{"formula": "TaV2N", "sg": "C2/m, #12", "case": "(001) surface, 11.2 Å thin film", "xc": "r2SCAN", "remark": "doubtful", "work function Φ [eV]": 3.69}
{"formula": "Rb3Bi", "case": "(110)-oriented film, thickness ≈ 10 Å", "xc": "LDA", "remark": "doubtful", "work function Φ [eV]": 2.85}
{"formula": "Zr8CN2", "sg": "C2/m, #12", "case": "(010) surface, 3.8 Å thin film", "xc": "r2SCAN+D3(BJ)", "work function Φ [eV]": 3.31}
{"formula": "Th2NSbO", "case": "(100)-oriented film, ca. 10 Å thick, outermost thorium exchanged for zirconium", "xc": "PBEsol", "work function Φ [eV]": 3.47}
{"formula": "Au2Bi3", "sg": "P63/mmc", "case": "(0001) surface, 13.3 Å film", "xc": "rMGGAC", "work function Φ [eV]": 4.20}
{"formula": "CoNi2", "sg": "C2/c, #15", "case": "(110) surface, 10.6 Å thin film", "xc": "r2SCAN", "work function Φ [eV]": 4.54}
{"formula": "Mg2PdAu8", "sg": "C2/m, #12", "case": "(110) surface, 3.9 Å thin film", "xc": "HSE06", "remark": "doubtful: the cells may differ in a second way, such as a distortion that only some of them made, so their differences needn't come from the stated change", "work function Φ [eV]": 4.38}
{"formula": "CrPt3", "sg": "P6_3/mmc, #194", "case": "(0001) surface, 6.7 Å thin film", "xc": "PBEsol", "work function Φ [eV]": 5.45}
{"formula": "Mo2CoNiSi2", "sg": "R3m, #160", "case": "(11-20) surface, 3.9 Å thin film", "xc": "LDA", "work function Φ [eV]": 4.96}
{"formula": "HfPdCu", "case": "(110) film, about 7 Å thick, with Zn for the outermost Cu", "xc": "PBEsol", "work function Φ [eV]": 4.56}
{"formula": "La4CoTe2", "sg": "I4/mmm", "case": "(100) surface, 9.7 Å film", "xc": "PBEsol", "work function Φ [eV]": 2.67}
{"formula": "HfTiV2Se8", "case": "nanosheet", "xc": "HISS", "remark": "doubtful: this k-mesh is coarse for a metal", "work function Φ [eV]": 6.20}
{"formula": "ordered LaSe0.8S0.2", "sg": "I4/mmm, #139", "case": "(110) surface, 6.0 Å thin film", "xc": "HSE06", "work function Φ [eV]": 2.58}
{"formula": "ScGe", "case": "(001)-oriented film, thickness ≈ 10 Å", "xc": "r2SCAN-L", "work function Φ [eV]": 2.76}
{"formula": "PtPd5Cu6", "sg": "Cmmm, #65", "case": "(010) surface, 6.3 Å thin film", "xc": "PBEsol", "work function Φ [eV]": 5.21}
{"formula": "Zr2Pt2GaSb", "sg": "I-42d, #122", "case": "(110) surface, 4.4 Å thin film", "xc": "r2SCAN", "work function Φ [eV]": 3.91}
{"formula": "η-AuSn4", "sg": "Ccce, #68", "case": "(100) surface, 9.8 Å thin film", "xc": "r2SCAN", "work function Φ [eV]": 4.29}
{"formula": "La4YCu5", "sg": "P4/mmm, #123", "case": "(110) surface, 10.0 Å thin film", "xc": "HSE06", "work function Φ [eV]": 2.86}
{"formula": "Sc2Pd2Sn", "sg": "P4/mbm, #127", "case": "(100) surface, 7.5 Å thin film", "xc": "PBEsol", "work function Φ [eV]": 3.61}
{"formula": "MgAg3", "sg": "P6_3/mmc, #194", "case": "(0001) surface, 7.1 Å thin film", "xc": "HSE06", "work function Φ [eV]": 4.18}
{"formula": "GaGe2Bi", "sg": "I-42d, #122", "case": "(110) surface, 10.6 Å thin film", "xc": "HSEsol", "work function Φ [eV]": 4.30}
{"formula": "SrCuSn2", "case": "(001) film, about 9 Å thick, with Pb for the outermost Sn", "xc": "PBEsol+D3(BJ)", "work function Φ [eV]": 3.85}
{"formula": "Ba2PtAs2", "sg": "C2/m, #12", "case": "(010) surface, 6.4 Å thin film", "xc": "vdW-DF3-opt1", "work function Φ [eV]": 3.22}
{"formula": "ThCr2Si2-type SrRh2As2", "case": "(101) surface, 7.6 Å thin film", "xc": "HISS", "work function Φ [eV]": 4.19}
{"formula": "LaY4Au5", "case": "(110)-oriented film, ca. 10 Å thick, outermost gold exchanged for silver", "xc": "HSEsol", "work function Φ [eV]": 3.30}
{"formula": "Hf3ZrTiSe9Cl", "case": "sheet, far pair", "xc": "PBEsol", "work function Φ [eV]": 4.96}
{"formula": "η-Mn3N2", "case": "(110) surface, 7.9 Å thin film", "xc": "HSE06", "remark": "not the ground state", "work function Φ [eV]": 3.40}
{"formula": "KSr2RuO5", "sg": "Immm, #71", "case": "(010) surface, 12.2 Å thin film", "xc": "PBEsol", "remark": "not the ground state", "work function Φ [eV]": 4.06}
{"formula": "MgZrRh", "sg": "Pnma, #62", "case": "(001) surface, 4.1 Å thin film", "xc": "PBEsol", "work function Φ [eV]": 2.95}
{"formula": "Pd8AuIn2", "sg": "Immm, #71", "case": "(001) surface, 18.0 Å thin film", "xc": "r2SCAN", "work function Φ [eV]": 4.74}
{"formula": "CrAl2", "case": "(001)-oriented film, thickness ≈ 12 Å", "xc": "HSE06", "remark": "doubtful", "work function Φ [eV]": 4.59}
{"formula": "MnAu4Ag", "sg": "P4/mmm, #123", "case": "(101) surface, 12.5 Å thin film", "xc": "PBEsol", "remark": "not the ground state", "work function Φ [eV]": 4.85}